Calculated properties

| Crystal | Symmetry | Theory | Electronic heat capacity coefficient γ_el (r2SCAN functional) [mJ/(mol K²)] |
|---|---|---|---|
| Hf4N3 | R-3m, no. 166 | r2SCAN with the coupling to phonons | 7.35 |